Task: estimate the DFT (PBE) result for the (110) face of SnGeO4 [I41md, no. 109] (thickness t = 4.7 Å).
Answer: mean distance to the nearest neighbour 1.888 Å, distance between the film's outermost nuclei 4.370 Å and shortest distance between two atoms 1.827 Å

Q: What does PET-OMAD-S (machine-learned potential) give for Ta2AsP [Imm2]?
A: The shear modulus (Hill average) is 99.68 GPa and the Young's modulus (Hill average) is 254.8 GPa.

Q: What does DFT (PBEsol) give for the (100) face of LiBaGaP2 (lithium barium gallium phosphide) [I-4m2, no. 119] (thickness t = 4.0 Å)?
A: The ionization energy is 3.6 eV.

Q: What does HSEsol give for a neutral phosphorus-site vacancy (V_{P}) in In2PAs [P3m1, no. 156] (36-site supercell)?
A: The computed widest gap near the Fermi level is 0.710 eV, the net spin moment of the cell is 1 μB and the largest spin moment on one atom is 0.046 μB.

Task: estimate the r2SCAN meta-GGA result for the (11-20) face of B4N2PAs [P3m1, no. 156] (thickness t = 7.4 Å) (remark: doubtful: the cells may differ in a second way, such as a distortion that only some of them made, so their differences needn't come from the stated change).
Answer: ionization energy 4.6 eV

Q: What does vdW-DF-C09 give for the (010) face of cotunnite-type calcium difluoride (thickness t = 7.3 Å)?
A: The electron affinity is 0.6 eV.

Q: What does DFT (PBE) give for a (001) thin film of lanthanum carbide (ca. 13 Å thick, outermost carbon exchanged for boron)?
A: The mean distance to the nearest neighbour is 1.765 Å, the height between the outermost atoms is 11.35 Å and the distance from a replaced site to the nearest atom of the rest of the film is 1.403 Å.

Q: What does DFT (PBEsol) give for Ta3Mo [Fm-3m]?
A: The density of states within about 0.4 eV of the Fermi level is 1.021 states/eV per atom, the Drude plasma energy (mean over directions) is 8.463 eV, the resistivity times mean free path, ρλ (mean over directions) is 4.915 10⁻¹⁶ Ω m² and the energy of mixing from Mo and Ta in the Im-3m structure is -69.81 meV/atom.

Q: What does HSE03 give for Na2O6IBr [P21] (remark: doubtful: it includes the strain energy of another functional's geometry)?
A: The energy of mixing from NaO3Br and NaO3I in the P213 structure is 4.495 meV/atom.

Q: What does vdW-DF-C09 give for the (11-20) face of Ga3Al2Sb5 (gallium aluminum antimonide) [R3m, no. 160] (thickness t = 6.6 Å)?
A: The electron affinity is 4.6 eV.

Q: What does DFT (PBE) give for gallium incorporated on the silicon sublattice (Ga_{Si}) in LaRu3Si2 (lanthanum ruthenium silicide) [P6/mmm, no. 191] (with 16.7% gallium)?
A: The lattice constant a is 5.734 Å, the lattice constant c is 3.584 Å, the mean distance from the doped site to its 6 nearest neighbours is 2.598 Å and the change in volume per atom is 0.922 %.

Task: estimate the DFT (PBEsol) result for Pb6SeTe5 [P-3m1, no. 164].
Answer: computed smallest direct gap 0.539 eV

Task: estimate the HSE06 hybrid DFT result for a 2D sheet of platinum disulphide [P-3m1, no. 164] (N = 3 layers).
Answer: electron affinity 4.7 eV

Q: What does DFT (PBE) give for the (10-10) face of hcp gold (thickness t = 10.1 Å)?
A: The density of states within about 0.4 eV of the Fermi level is 0.345 states/eV per atom.

Task: estimate the DFT (PBEsol) result for a neutral Ni vacancy (site 2 of 4) in FePtPd2Ni4 [Pmm2] (under -0.5% of biaxial strain in the (010) plane ({100} on the underlying tetragonal axes), 32-atom cell).
Answer: density of states within about 0.4 eV of the Fermi level 1.115 states/eV per atom, spin polarisation near the Fermi level -39.52 %, net spin moment of the cell 23.87 μB and largest spin moment on one atom 2.939 μB

Q: What does DFT (PBE) give for a neutral Al vacancy (next to 1 As and 3 Sb) in Al2AsSb [P3m1] (36-atom cell, from the pure elements) (remark: doubtful)?
A: The formation energy is 2.1 eV.

Task: estimate the PET-OMat-S+D3(BJ) (machine-learned potential) result for a neutral Na vacancy in Na2SeO4 [Fddd] (28-atom cell, from the pure elements).
Answer: formation energy 5.2 eV

Task: estimate the DFT (PBE) result for the (100) face of Mg2SnSiN4 [I-4, no. 82] (thickness t = 7.1 Å).
Answer: work function 5.4 eV

Q: What does DFT (PBE) give for a 2D sheet of RuPd4AlI2 (ruthenium palladium aluminum iodide) [I4/mmm, no. 139] (1 ML)?
A: The density of states within about 0.2 eV of the Fermi level is 0.841 states/eV per atom.

Task: estimate the SevenNet-0+D3(BJ) (machine-learned potential) result for BaSrTiSnO6 [Pmmm, no. 47] (remark: doubtful: the cell and its end members may not have kept one structure).
Answer: energy of mixing from Ba2TiSnO6 and Sr2TiSnO6 in the P4/mmm structure 2.739 meV/atom

Task: estimate the PET-OMAD-S (machine-learned potential) result for a neutral Nb vacancy (site 2 of 2) in Ti4Nb3Al9 [P4/mmm] (32-atom cell, from the pure elements).
Answer: formation energy 1.7 eV

Q: What does DFT-LDA give for a neutral oxygen-site vacancy (V_{O}) in chromium oxide bromide [Pmmn, no. 59] (24-atom supercell, elemental reference states) (remark: doubtful: it includes the strain energy of another functional's geometry)?
A: The formation energy is 5.3 eV.

Q: What does DFT (PBEsol) give for the (100) face of SnSi2Ge3 [I-4m2, no. 119] (d_slab = 8.1 Å, hydrogen termination)?
A: The ionization energy is 4.4 eV.

Task: estimate the revPBE result for ScGaTa2O8 (scandium gallium tantalum oxide) [Cm, no. 8].
Answer: volume 13 Å³/atom